{"formula": "4H-SiC", "case": "vacancy-Ge pair (V_C–Ge_Si), 4H polytype, charge -1, spin 1/2, on the hexagonal site of C and the hexagonal site of Si, about C1 symmetry, nucleus: C with 4 Si at 1.87 to 1.91 Å, 4.74 Å from the atom with the most spin", "xc": "r2SCAN on HSE06 geometries", "remark": "in a test radical the isotropic part was over 25% off the all-electron value", "¹³C Fermi contact term a [MHz]": 26.6, "¹³C anisotropic hyperfine parameter b (A∥ = a + 2b) [MHz]": 4.07}
{"formula": "C", "sg": "Fd-3m", "case": "vacancy-B pair (V_C–B_C), charge 0, spin 1/2, about Cs symmetry, nucleus: C with 4 C at 1.54 to 1.56 Å, 2.44 Å from the atom with the most spin, mean of 2 alike, the lower in isotropic coupling's size of 2 such", "xc": "PBEsol on HSE06 geometries", "remark": "may be spin-contaminated", "¹³C Fermi contact term a [MHz]": 19.5, "¹³C anisotropic hyperfine parameter b (A∥ = a + 2b) [MHz]": 3.23, "spin density integrated over the atom's Voronoi cell [electrons]": 0.025}
{"formula": "diamond cubic Si", "sg": "Fd-3m", "case": "C-Au pair (Cᵢ–Au_Si), charge -2, spin 1/2, about Cs symmetry, nucleus: C with 3 Si at 1.81 to 1.86 Å, part of the defect and with the most spin", "xc": "DFT-HSE06", "¹³C Fermi contact term a [MHz]": 52.2, "¹³C anisotropic hyperfine parameter b (A∥ = a + 2b) [MHz]": 44.7, "spin density integrated over the atom's Voronoi cell [electrons]": 0.514, "s-projected spin magnetization within the atom's PAW sphere [electrons]": 0.016, "p-orbital spin population in the atom's PAW sphere [electrons]": 0.256}
{"formula": "alpha-Al2O3", "sg": "R-3c", "case": "C on Al's site next to interstitial H, charge -1, spin 1/2, about C1 symmetry, nucleus: C with 1 H at 1.05 Å and 2 O at 1.40 to 1.42 Å, part of the defect and with the most spin", "xc": "DFT-HSE06", "remark": "this charge is never the stable one", "¹³C Fermi contact term a [MHz]": 446, "¹³C anisotropic hyperfine parameter b (A∥ = a + 2b) [MHz]": 78.1, "spin density integrated over the atom's Voronoi cell [electrons]": 0.703, "s-projected spin magnetization within the atom's PAW sphere [electrons]": 0.072, "p-orbital spin population in the atom's PAW sphere [electrons]": 0.405}